Calculated properties

Formula; Space group; System; Method; Remark; Electronic density of states near the Fermi level (within about 0.2 eV) [states/eV per atom]
HfTe₂; P3̄m1; atomically thin sheet, 2 layers; LDA; -; 0.288
LaCu₂Sn₂; P4/nmm; -; GGA-PBE; doubtful; 0.357